DFT results

With r2SCAN, we obtain for NbFeNi2(100) (I4/mmm) (5.4 Å thick film) a D(E) averaged from about 0.2 eV below to about 0.2 eV above E_F of 0.906 states/eV per atom, a spin polarization around the Fermi energy of -25.28 % and a largest local magnetic moment (spin contribution) of 3.085 Bohr magnetons.
With r2SCAN+SOC, we obtain for Nb3Rh (Fm-3m) a D(E) averaged from about 0.2 eV below to about 0.2 eV above E_F of 0.600 states/eV per atom and a mean carrier speed at the Fermi energy of 3.827 10⁵ m/s.
With HSE06, we obtain for V2FeGa (Ama2) a D(E) averaged from about 0.2 eV below to about 0.2 eV above E_F of 0.436 states/eV per atom.
Calculations on Cu5Al4(110) (I4/mmm) (11.1 Å thick film) with PBEsol yield a D(E) averaged from about 0.2 eV below to about 0.2 eV above E_F of 0.416 states/eV per atom.